DFT results

| Formula | Case | Method | Remark | ¹H isotropic hyperfine parameter a [MHz] | ¹H hyperfine interaction along the principal axis of weakest coupling [MHz] | Principal hyperfine parameter Aii of ¹H (second largest in magnitude) [MHz] | ¹H A-tensor principal value (largest by absolute value) [MHz] |
|---|---|---|---|---|---|---|---|
| a-InGaZnO₄ | H atom (neighbours Zn at 1.73 Å (which has 4 O), Zn at 1.76 Å (4 O), In at 2.35 Å (5 O); nearest O at 2.26 and 2.33 Å) with the most spin in its sphere at interstitial H (charge 0; as H on metal; nearest metals Zn at 1.7 Å, Zn at 1.8 Å, In at 2.4 Å, Zn at 2.5 Å and In at 3.2 Å) | LAK on r2SCAN geometries | a learned potential made the glass; this form is never the stable one in HSE06 | 716 | 714 | 717 | 718 |